Calculated properties

1. Ba₂HfZrO₆ (space group Fm3̄m, #225), neutral Hf interstitial (Hfᵢ), supercell of 40 atoms: DFT-PBEsol (remark: doubtful: the moment doesn't fit the electron count, so bands are partly filled on this k-mesh) net spin magnetisation per cell 1.778 μ_B, largest atomic spin magnetic moment 0.726 μ_B
2. MnIn2GeO6 (space group R3), Cu substituting for Mn, 1 in 4: DFT-r2SCAN (remark: doubtful: the moment doesn't fit the electron count, so bands are partly filled on this k-mesh) calculated width of the largest electronic gap close to EF 0.486 eV, calculated highest occupied to lowest unoccupied eigenvalue gap 0.000 eV